Al-doped Σ9 (221)[1-10] symmetric tilt grain boundary in bcc Mo, boundary loaded with 1.12 solute atoms per nm²; DFT (PBEsol) (remark: the same calculation in r2SCAN missed its lab check); segregation energy from its most stable site in bulk Mo (negative if bound) (most stable site) -0.43 eV